Q: What does optB88-vdW//rev-vdW-DF2 give for AlCl₃* on I-precovered Al-terminated γ-TiAl(110) (6.6 I per nm²) (cell cross-section 1.37 nm^2) (remark: may include a further rebuilding of the surface; a rough estimate, and no saddle; the path's top lies elsewhere)?
A: The adlayer penetration energy, referenced to the gas-phase molecule is 1.46 eV.

Q: What does r²SCAN+rVV10//rev-vdW-DF2 give for MoBr₄ on the Si-terminated tetragonal MoSi₂(112) surface at an initial Cl coverage of 8.1 atoms/nm² (cell cross-section 1.24 nm^2) (remark: the layer has a lower arrangement that the search missed; may include a further rebuilding of the surface; a rough estimate, and no saddle)?
A: The adlayer penetration energy, referenced to the gas-phase molecule is 0.70 eV.

Task: estimate the rev-vdW-DF2 result for Ta(CH₃)₃Cl₂ on N(CH₃)₂-covered, Si-terminated TaSi₂(10-12) (N(CH₃)₂ coverage 3.9 nm⁻²) (cell cross-section 1.53 nm^2) (remark: a rough estimate, and no saddle; the path's top lies elsewhere).
Answer: adlayer penetration energy, referenced to the gas-phase molecule 2.21 eV